First-principles data

crystal & space group & theory & result \\
\hline
K2Pb2Ge2O7 & P-3 & r2SCAN shifted to the HSE06 gap & long-wavelength index of refraction 1.88; ε∞ 3.53; index of refraction at 589 nm 1.93; long-wavelength birefringence 0.043; birefringence (λ = 589 nm) 0.057; Abbe number 22 \\
Br6KTlU & P-31c, trigonal & r2SCAN+U shifted to the HSE06 gap & long-wavelength index of refraction 1.78; ε∞ 3.16; index of refraction at 589 nm 1.82; long-wavelength birefringence 0.041; birefringence (λ = 589 nm) 0.047; Abbe number 23 \\
CuP3Sr2Zn2 & P63/mmc, hexagonal & r2SCAN shifted to the HSE06 gap & long-wavelength index of refraction 3.03; ε∞ 9.19; index of refraction at 589 nm 3.54; long-wavelength birefringence 0.148; birefringence (λ = 589 nm) 0.283; direct-transition absorption onset at α = 1 × 10⁴ cm⁻¹ 2.31 eV \\
Ag2Al2STe3 & C2, monoclinic & r2SCAN+rVV10 shifted to the HSE06 gap & long-wavelength index of refraction 2.64; ε∞ 6.95; index of refraction at 589 nm 2.90; long-wavelength birefringence 0.065; birefringence (λ = 589 nm) 0.081; direct-transition absorption onset at α = 1 × 10⁴ cm⁻¹ 2.42 eV \\